First-principles data

crystal  space group  method  remark  highest optical phonon frequency at Γ [cm^-1]
LaBiO3  Pnma  MACE-MPA-0 (machine-learned potential)  without LO-TO splitting  521